According to r2SCAN, the (010) surface of monoclinic Sr2MgWO6 (space group C2/m) has a specific surface energy of 1.24 J m-2.
According to the study of doping limits (r2SCAN+rVV10, against HSE06's band edges), rhombohedral Bi3AsTe3 (space group R3m) has a p-type dopability limit above the valence band edge of -0.17 eV and an n-type doping limit below the conduction band minimum of 0.46 eV.
According to r2SCAN, the (100) surface of cubic perovskite BaNbO3 (space group Pm-3m) (remark: on the BaO side of (100), next to Ba and O) has a r2SCAN final-state (FS) energy of H2 split into neighbouring adsorbates of 0.22 eV and a r²SCAN transition state energy for dissociative chemisorption of H2 of 0.23 eV.
At the r2SCAN level, orthorhombic Y2Pt3Al5 (space group Ibam) shows a formation energy from the elements of -1.08 eV per atom.
At the HSE06 level, tetragonal CuCd2GaTe4 (space group I-42m) shows a calculated min. direct gap of 1.34 eV.
At the r2SCAN level, tetragonal CaRuPF (space group P4/nmm) shows a density ρ of 5.02 g cm⁻³, an energy relative to the most stable decomposition products of -6 meV/atom, an E_coh per atom of 5.40 eV per atom and a N(E_F) of 0.27 per eV per atom.
According to r2SCAN, a neutral N vacancy in In2AlN3 (space group Cmc21) (N-rich) has a ΔE_f of 1.95 eV.
According to r2SCAN, tetragonal Rh3SnB (space group P4/mbm) has an elongation of the equilibrium morphology of 1.01, an ECS flatness of 1, an area fraction of the dominant facet family in the Wulff shape of 17 %, an average surface energy of the equilibrium crystal shape of 1.84 J m-2, an energy of formation of a 5 nm nanocrystal of -0.252 eV per atom and a particle sphericity from the Wulff construction of 0.96.
At the r2SCAN level, a neutral N vacancy (V_N) in monoclinic Zr4N5 (space group C2/m) (N-rich) shows a ΔE_f of 3.64 eV.
According to r2SCAN, cubic GaTa4Se8 (space group F-43m) has a net spin moment of 0.00 μ_B/atom.
Experimentally, Cu2ZnSiTe4 (stannite, I-42m) has a band gap of 1.47 eV (300 K, direct). Experimentally, Cu2ZnSiTe4 (tetragonal, I-42m) has a band gap of 1.47 eV. At the HSE06 level, tetragonal Cu2ZnSiTe4 (space group I-4) shows a calculated min. direct gap of 1.48 eV and a calculated E_g^SOC of 1.05 eV.
At the r2SCAN level, AgAl2 (space group I4/mcm) shows a shear modulus G of 17 GPa and a Young's modulus (Y) of 49 GPa.
At the r2SCAN level, tetragonal La2MgBi2 (space group I4/mmm) shows a cell volume per atom of 32.9 Å3/atom.
At the r2SCAN+rVV10 level, triclinic Hg3Cd8RuSe12 (space group P1) shows a shear modulus G of 14 GPa and a Young's modulus (Y) of 37 GPa.
At the r2SCAN level, orthorhombic V2WCr (space group Immm) shows a formation energy from the elements of 0.01 eV per atom.
At the HSE06 level, monoclinic Bi4Si5O14(AsO4) (space group Pm) shows a calculated min. direct gap of 3.18 eV, a density ρ of 5.55 g cm⁻³ and an energy relative to the most stable decomposition products of 73 meV/atom.
At the HSE06 level, rhombohedral Mg3MoO6 (space group R-3) (carriers: electrons) shows a smallest vertical energy difference, up to 5 eV, between the electron band and the next band near the conduction band edge in HSE06 of 0.02 eV.
According to r2SCAN, Ti2Zn3 (space group P4/m) has a maximum atomic magnetic moment μ_max of 0.75 Bohr magnetons, a saturation magnetisation μ_0M_s of 0.00 T, an absolute DOS spin polarization at E_F of 0.00 % and a min(E_non-FM) − E_FM of -8 meV per magnetic atom.
According to PBEsol, the (111) surface of cubic LiRhIn2 (space group Fm-3m) (alternate slab termination) has a specific surface energy of 1.01 J m-2.
At the the study of doping limits (r2SCAN, against HSE06's band edges) level, orthorhombic CaTi3O7 (space group Pnma) shows an n-type doping limit below the conduction band minimum of -0.09 eV and a p-type dopability limit above the valence band edge of 1.83 eV.
At the PBEsol level, orthorhombic V3AsN (space group Cmcm) shows a shear modulus G of 82 GPa and a Young's modulus (Y) of 218 GPa.
At the r2SCAN+rVV10 level, monoclinic LiMnI3 (space group C2/m) shows a maximum atomic magnetic moment μ_max of 4.39 Bohr magnetons, a saturation magnetisation μ_0M_s of 0.00 T and a min(E_non-FM) − E_FM of -36 meV per magnetic atom.
At the r2SCAN level, cubic ordered Hf0.25Zr0.75N (space group Pm-3m) shows a formation energy from the elements of -1.93 eV per atom.
At the r2SCAN level, monoclinic YRh3P2 (space group C2/m) shows a cell volume per atom of 15.4 Å3/atom.
At the r2SCAN level, N in an interstitial position (N_i) in rhombohedral ordered Cd0.8Zn0.2O (space group R3m) shows a change in cell volume induced by one extra nitrogen atom of 18.9 Å^3 and a M_tot(host cell + one N atom) − M_tot(host cell) of 2.01 Bohr magnetons.
At the the study of adsorption in HSE06 (starting from r2SCAN's structures) level, the (011) surface of Rh4GeAs3 (space group Pm) (remark: on one of two sides that nearly tie) shows an E_ad of H using HSE06 of -0.116 eV, a HSE06 adsorption energy of CO of -1.18 eV and a HSE06 adsorption energy difference E_ads(H) − E_ads(CO) of 1.06 eV.
According to r2SCAN+rVV10, hexagonal BaBi2S4 (space group P-6) has a shear modulus G of 27 GPa and a Young's modulus (Y) of 69 GPa.
At the r2SCAN+U+rVV10 level, orthorhombic BiCrO3 (space group Pnma) shows a formation energy from the elements of -1.88 eV per atom.
According to r2SCAN, the (010) surface of orthorhombic TaNb2Pd (space group Cmmm) has a work function of 4.40 eV.
At the r2SCAN level, Br in an interstitial position (Br_i) in monoclinic Zr5NbC6 (space group C2/m) shows a M_tot(host cell + one Br atom) − M_tot(host cell) of 0.00 Bohr magnetons.
According to r2SCAN, tetragonal ScPd7As2 (space group I4/mmm) has a density ρ of 9.57 g cm⁻³, an energy relative to the most stable decomposition products of 23 meV/atom, an E_coh per atom of 4.45 eV per atom and a N(E_F) of 0.40 per eV per atom.
According to HSE06, orthorhombic CdSiN2 (space group Pna2_1) has a calculated min. direct gap of 3.40 eV and a calculated E_g^SOC of 2.86 eV.